Simulation summary

[harmonic transition-state theory on r2SCAN+rVV10//rev-vdW-DF2] breakdown of Mo(CO)6 already adsorbed on molybdenum (321) into Mo(CO)5* and CO* (remark: the same calculation in rev-vdW-DF2 missed its lab check on barriers; no saddle, as the path falls straight to the products): 200 °C forward rate constant, log10(k/s⁻¹) = 10.6, 300 °C forward rate constant, log10(k/s⁻¹) = 11.0, 400 °C forward rate constant, log10(k/s⁻¹) = 11.3, lg(k_rev/s⁻¹) at 300 °C, site-normalised, unit coverages = -0.1, log10 of the reactive uptake coefficient per gas-surface collision at T = 300 °C = 0.0
[harmonic transition-state theory on r2SCAN+rVV10//rev-vdW-DF2] reaction Al(N(CH3)2)2(EtCp)* → Al(N(CH3)2)2* + (EtCp)* on Al/Ir-terminated IrAl(110) (remark: the same calculation in rev-vdW-DF2 missed its lab check on barriers): 200 °C forward rate constant, log10(k/s⁻¹) = 5.5, 300 °C forward rate constant, log10(k/s⁻¹) = 7.0, 400 °C forward rate constant, log10(k/s⁻¹) = 8.0, lg(k_rev/s⁻¹) at 300 °C, site-normalised, unit coverages = 3.1, log10 of the reactive uptake coefficient per gas-surface collision at T = 300 °C = 0.0
[harmonic transition-state theory on RPBE//rev-vdW-DF2] MoF* → Mo* + F* on Si-terminated Mo3Si(110) (remark: the saddle has no imaginary mode on a rigid slab; an earlier saddle may be higher): 200 °C forward rate constant, log10(k/s⁻¹) = 0.2, 300 °C forward rate constant, log10(k/s⁻¹) = 2.3, 400 °C forward rate constant, log10(k/s⁻¹) = 3.7, lg(k_rev/s⁻¹) at 300 °C, site-normalised, unit coverages = 7.0
[harmonic transition-state theory on rev-vdW-DF2] elementary step C2H5* + * → C2H4* + H* on tetragonal MoSi2(112) with Si termination (remark: this method missed its lab check on barriers): 200 °C forward rate constant, log10(k/s⁻¹) = -5.0, 300 °C forward rate constant, log10(k/s⁻¹) = -1.9, 400 °C forward rate constant, log10(k/s⁻¹) = 0.3, lg(k_rev/s⁻¹) at 300 °C, site-normalised, unit coverages = 0.8
[harmonic transition-state theory on r2SCAN+rVV10//rev-vdW-DF2] the reaction Ru(cyclo[C(CH2CH3)CCHCHCH])(EtCp)* → Ru(EtCp)* + cyclo[C(CH2CH3)CCHCHCH]* on Ru(10-15) (remark: the same calculation in rev-vdW-DF2 missed its lab check on barriers; the barrier may be too low, as DFT didn't follow the whole path): 200 °C forward rate constant, log10(k/s⁻¹) = 1.2, 300 °C forward rate constant, log10(k/s⁻¹) = 3.1, 400 °C forward rate constant, log10(k/s⁻¹) = 4.5, lg(k_rev/s⁻¹) at 300 °C, site-normalised, unit coverages = -1.3
[harmonic transition-state theory on r2SCAN+rVV10//rev-vdW-DF2] *CH3N → *CH3 + *N on the Co/Si-terminated CoSi2(110) facet (remark: the same calculation in rev-vdW-DF2 missed its lab check on barriers): 200 °C forward rate constant, log10(k/s⁻¹) = -13.3, 300 °C forward rate constant, log10(k/s⁻¹) = -8.7, 400 °C forward rate constant, log10(k/s⁻¹) = -5.5, lg(k_rev/s⁻¹) at 300 °C, site-normalised, unit coverages = -5.1
[harmonic transition-state theory on optB88-vdW//rev-vdW-DF2] reaction Rh(EtCp)(chd)* + O* → Rh(chd)* + cyclo[C(CH2CH3)(O)CHCHCHCH]* on Rh(111), chd: 1,3-cyclohexadiene (remark: the same calculation in rev-vdW-DF2 missed its lab check on barriers; the path may rise further; a lower path, on which other bonds change too, may exist; only an estimate, as no saddle converged): log₁₀(k_1/s⁻¹), forward step, per site with θ = 1 for each adsorbed reactant, T = 200 °C = 4.2, log₁₀(k_1/s⁻¹), forward step, per site with θ = 1 for each adsorbed reactant, T = 300 °C = 5.6, log₁₀(k_1/s⁻¹), forward step, per site with θ = 1 for each adsorbed reactant, T = 400 °C = 6.6, lg(k_rev/s⁻¹) at 300 °C, site-normalised, unit coverages = -3.1
[harmonic transition-state theory on optB88-vdW//rev-vdW-DF2] reaction Al(CH3)3* → Al(CH3)2* + CH3* on Al-terminated RuAl(100) precovered with 6.5 CH3 per nm², slab area 1.07 × 10⁻¹⁴ cm² per cell (remark: the same calculation in rev-vdW-DF2 missed its lab check on clean surfaces' barriers; the layer rearranges into a higher form than its reference, and a lower one may exist; only an estimate, as no saddle converged; may be too fast, as any rise to the separated fragments isn't counted): 200 °C forward rate constant, log10(k/s⁻¹) = -4.0, 300 °C forward rate constant, log10(k/s⁻¹) = -1.6, 400 °C forward rate constant, log10(k/s⁻¹) = 0.1, log10 of the reactive sticking probability at 300 °C, assuming no blocking by the layer = -14.4
[harmonic transition-state theory on optB88-vdW//rev-vdW-DF2] surface reaction Ir(cyclo[CCHCHCHCH])_ads → Ir_ads + cyclo[CCHCHCHCH]_ads on Ir(111) (remark: the same calculation in rev-vdW-DF2 missed its lab check on barriers): 200 °C forward rate constant, log10(k/s⁻¹) = 3.9, 300 °C forward rate constant, log10(k/s⁻¹) = 5.5, 400 °C forward rate constant, log10(k/s⁻¹) = 6.7, lg(k_rev/s⁻¹) at 300 °C, site-normalised, unit coverages = 10.4
[harmonic transition-state theory on rev-vdW-DF2] decomposition of surface-bound PF2 to PF* and F* on Ru/Si-terminated CsCl-type RuSi (110) (remark: this method missed its lab check on barriers): 200 °C forward rate constant, log10(k/s⁻¹) = 4.6, 300 °C forward rate constant, log10(k/s⁻¹) = 6.0, 400 °C forward rate constant, log10(k/s⁻¹) = 7.0, lg(k_rev/s⁻¹) at 300 °C, site-normalised, unit coverages = 7.1
[harmonic transition-state theory on rev-vdW-DF2] HCO(a) → CO(a) + H(a) on the Co(0001) facet (remark: this method missed its lab check on barriers; the saddle is mainly another motion than the bond's breaking): 200 °C forward rate constant, log10(k/s⁻¹) = 11.8, 300 °C forward rate constant, log10(k/s⁻¹) = 12.1, 400 °C forward rate constant, log10(k/s⁻¹) = 12.3, lg(k_rev/s⁻¹) at 300 °C, site-normalised, unit coverages = 1.0
[harmonic transition-state theory on optB88-vdW//rev-vdW-DF2] Al–ligand bond scission on Al-terminated Al3Ti(110) (Al(N(CH3)2)Br2* → AlBr2* + N(CH3)2*) (remark: the same calculation in rev-vdW-DF2 missed its lab check on barriers): 200 °C forward rate constant, log10(k/s⁻¹) = 4.2, 300 °C forward rate constant, log10(k/s⁻¹) = 5.8, 400 °C forward rate constant, log10(k/s⁻¹) = 7.0, lg(k_rev/s⁻¹) at 300 °C, site-normalised, unit coverages = 7.8, log10 of the reactive uptake coefficient per gas-surface collision at T = 300 °C = 0.0
[harmonic transition-state theory on r2SCAN+rVV10//rev-vdW-DF2] breakdown of CHC(C)O already adsorbed on copper (111) into CCO* and CH* (remark: the same calculation in rev-vdW-DF2 missed its lab check on barriers; a lower path, on which other bonds change too, may exist): 200 °C forward rate constant, log10(k/s⁻¹) = 6.7, 300 °C forward rate constant, log10(k/s⁻¹) = 7.9, 400 °C forward rate constant, log10(k/s⁻¹) = 8.7, lg(k_rev/s⁻¹) at 300 °C, site-normalised, unit coverages = -0.4
[harmonic transition-state theory on r2SCAN+rVV10//rev-vdW-DF2] splitting of surface-bound C2H2 into 2 surface-bound CH fragments on aluminum-terminated Al3Ta(110) (remark: the same calculation in rev-vdW-DF2 missed its lab check on barriers): 200 °C forward rate constant, log10(k/s⁻¹) = 4.6, 300 °C forward rate constant, log10(k/s⁻¹) = 6.2, 400 °C forward rate constant, log10(k/s⁻¹) = 7.3, lg(k_rev/s⁻¹) at 300 °C, site-normalised, unit coverages = 7.2, log10 of the reactive uptake coefficient per gas-surface collision at T = 300 °C = 0.0
[harmonic transition-state theory on RPBE//rev-vdW-DF2] elementary step TiBr4(ads) + H(ads) → TiBr3(ads) + HBr(ads) on C54-TiSi2(111) with Si termination: log₁₀(k_1/s⁻¹), forward step, per site with θ = 1 for each adsorbed reactant, T = 200 °C = 3.2, log₁₀(k_1/s⁻¹), forward step, per site with θ = 1 for each adsorbed reactant, T = 300 °C = 5.0, log₁₀(k_1/s⁻¹), forward step, per site with θ = 1 for each adsorbed reactant, T = 400 °C = 6.3, lg(k_rev/s⁻¹) at 300 °C, site-normalised, unit coverages = 9.7